Calculated properties

amorphous La54Hf46 oxynitride with 15% N
functional: r2SCAN
remark: a learned potential made the glass
εs: 22.4

amorphous Si91Y9 oxide
functional: r2SCAN
remark: a learned potential made the glass
εs: 4.96

a-Si₀.₆₁Y₀.₃₉O₀.₆₀₄N₀.₈₀₁
functional: r2SCAN+rVV10
remark: a learned potential made the glass
density: 3.958 g/cc
Young's modulus of elasticity: 140 GPa
cation coordination number (mean): 4.93
average bond length d_avg: 2.050 angstrom
formation energy per atom: -2.22 eV per atom

amorphous 38.9ZnO·29.2MgO·23.8SnO₂·8.1In₂O₃
functional: r2SCAN+rVV10
remark: a learned potential made the glass
density: 5.584 g/cc
Young's modulus of elasticity: 114 GPa
cation coordination number (mean): 4.97
average bond length d_avg: 2.053 angstrom
formation energy per atom: -1.96 eV per atom

a-As₁₈Se₆₈.₉S₁₃.₁
functional: r2SCAN+D3
remark: a learned potential made the glass
formation energy per atom: 0.0460 eV per atom

amorphous 68.8SiO₂·27.1MgO·4.2La₂O₃
functional: r2SCAN with HSE06's shift
remark: a learned potential made the glass
n at 633 nm: 1.581

a-Al₀.₈₂La₀.₁Y₀.₀₈O₀.₈₇₉N₀.₄₁₄
functional: r2SCAN
remark: a learned potential made the glass
εs: 12.0

amorphous 81.8Y₂O₃·18.2SiO₂
functional: r2SCAN
remark: a learned potential made the glass
εs: 17.1

amorphous Hf51Zr28Al11Si10 oxide
functional: r2SCAN
remark: a learned potential made the glass
εs: 16.7

a-Ge₉Si₁₆Sb₉Se₆₆
functional: r2SCAN with HSE06's shift
remark: a learned potential made the glass
n at 1550 nm: 2.398

a-Ge₄₆As₁₆Se₃₈
functional: r2SCAN
remark: a learned potential made the glass
εs: 19.4

amorphous 50SiO₂·19Nb₂O₅·31GeO₂
functional: r2SCAN with HSE06's shift
remark: a learned potential made the glass
calculated band gap energy by the Tauc method: 4.68 eV
n at 633 nm: 1.711

amorphous Si71Sc29 oxide
functional: r2SCAN
remark: a learned potential made the glass
formation energy per atom: -3.099 eV per atom

amorphous La76Al12Si12 oxide
functional: r2SCAN+rVV10
remark: a learned potential made the glass
density: 5.687 g/cc
Young's modulus of elasticity: 84.1 GPa
cation coordination number (mean): 6.15
average bond length d_avg: 2.361 angstrom
formation energy per atom: -3.60 eV per atom

amorphous 56.1GeO₂·27.3Bi₂O₃·16.5La₂O₃
functional: r2SCAN with HSE06's shift
remark: a learned potential made the glass
calculated band gap energy by the Tauc method: 3.80 eV
n at 633 nm: 2.090

amorphous Si64Al30Ti6 oxynitride with 7% N
functional: HSE06
remark: a learned potential made the glass
calculated band gap including tail states: 3.79 eV